intermetallic CoAg2Cu2 (space group Fmmm) by PBEsol+SOC → density of states N(E) averaged over approximately EF ± 0.4 eV 0.705 states/eV per atom, highest spin moment of any atom 1.500 μ_B, magnitude of the largest atomic orbital magnetic moment 0.109 μ_B
Zr3Pt2PdZn3 (space group P31m), neutral B interstitial, 27-atom cell by r²SCAN → maximum host-atom displacement 0.457 Å
magnesium lanthanum germanide Mg3La4Ge (space group P4/mmm), (110) surface, 8.3 Å thick film by HSE06 → density of states N(E) averaged over approximately EF ± 0.2 eV 0.755 states/eV per atom
intermetallic YScGa (space group P4/nmm), neutral antisite gallium on the scandium sublattice, 24-site supercell by r²SCAN → mean radial shift ⟨Δr⟩ of the defect's first neighbours (negative if inward) -0.020 Å, maximum host-atom displacement 0.104 Å
intermetallic W2Mo(001) slab (space group Cmcm), 4.5 Å thick film by LDA (remark: doubtful) → density of states N(E) averaged over approximately EF ± 0.2 eV 0.891 states/eV per atom
BaTi4S8 (space group R-3m), Se substituting for S (site 1 of 2), 3.12% Se by HSE12s → density of states N(E) averaged over approximately EF ± 0.4 eV 0.381 states/eV per atom
Sr4Pd8InGa3 (space group Fmm2) by PBEsol → cell volume per atom 22 Å^3/atom
ordered Hf0.75Ti0.25O2 (space group Pm), zirconium dopant on a hafnium site (site 3 of 3), 1 of 12 replaced by HSE06 (remark: doubtful: two programs disagree under PBEsol) → substitution energy 0.1 eV
Ag3CuAl2 (space group P4mm), (110) surface, 8.6 Å film by HSEsol → WF 4.4 eV
zirconium titanium sulfide Zr2TiS6, 2D sheet by PBEsol → valence band maximum below the vacuum level 6.1 eV
LaCN2F(100) slab (space group Cmcm), 5.8 Å thick film by r2SCAN+SOC (remark: doubtful: it includes the strain energy of another functional's geometry) → surface formation energy 0.9 J/m2
intermetallic Mn2Fe3Pt2Ni3(110) slab (space group P4mm), 3.7 Å thick film by HSE06 (remark: not the ground state; doubtful) → DOS spin polarization near EF -0.90 %
ordered NbWS3.5Te0.5 (space group P3m1) by OFR2 → density of states N(E) averaged over approximately EF ± 0.4 eV 0.442 states/eV per atom
sodium lithium zirconium oxide Na2Li2ZrO4 (space group C2/m), neutral vacancy on the lithium sublattice, 27 atoms per supercell, pure elements as reference by vdW-DF-cx (remark: doubtful: it includes the strain energy of another functional's geometry) → defect formation energy 4.3 eV
Rb2TaSCl5 (space group I4mm), neutral vacancy on the tantalum sublattice, 36 atoms per supercell, pure elements as reference by r2SCAN+rVV10 → defect formation energy 7.3 eV
K3Mn2O8 (space group R-3m), neutral O vacancy (5-fold site), 26-atom cell by r²SCAN → density of states N(E) averaged over approximately EF ± 0.4 eV 0.332 states/eV per atom, DOS spin polarization near EF 94.79 %, cell spin magnetic moment 4 μ_B, highest spin moment of any atom 1.270 μ_B
In3Ga4P6As (space group Imm2), sulfur dopant on a phosphorus site (site 3 of 6), 1 of 12 replaced by LDA (remark: doubtful: it includes the strain energy of another functional's geometry) → substitution energy 0.2 eV
C14 CeOs2(10-10) slab, 9.2 Å thick film by r²SCAN → WF 3.0 eV
intermetallic CoCuAl5(11-20) slab (space group R3m), 4.2 Å thick film by PBEsol+DMFT → max. long-lived d moment (PM state) 1.011 μ_B, instantaneous d-shell moment (maximum over sites) 1.579 μ_B, quasi-particle mass in units of the bare band mass 2.816
Al2B6N5P3 (space group P3m1), sulfur dopant on a phosphorus site (site 1 of 3), x_S = 8.33% by TM (remark: doubtful) → cell spin magnetic moment 0.349 μ_B, highest spin moment of any atom 0.005 μ_B
intermetallic Sr2Rh3PtGa4 (space group P-4m2), neutral vacancy on the gallium sublattice (site 2 of 3), 30 atoms per supercell, pure elements as reference by HSE06 (remark: doubtful: it includes the strain energy of another functional's geometry) → defect formation energy 2.1 eV
NbTeBr3 (space group P2/c), As substituting for Te, 1 in 8 by r2SCAN+D3(BJ) → cell spin magnetic moment 1 μ_B, highest spin moment of any atom 0.361 μ_B
ordered Zr1.5Ti0.5MoN3 (space group P-1), neutral antisite molybdenum on the zirconium sublattice (site 2 of 2), 36 atoms per supercell, pure elements as reference by LAK (remark: doubtful: it includes the strain energy of another functional's geometry) → defect formation energy 2.2 eV
MgZr3 (space group R-3m) by PBEsol → density of states N(E) averaged over approximately EF ± 0.2 eV 1.148 states/eV per atom, Fermi velocity averaged over the Fermi surface 3.662 10⁵ m/s, Voigt–Reuss–Hill shear modulus 29.36 GPa, Young's modulus (Voigt–Reuss–Hill average) 78.21 GPa, single-crystal elastic constant C11 129.8 GPa, single-crystal elastic constant C12 56.78 GPa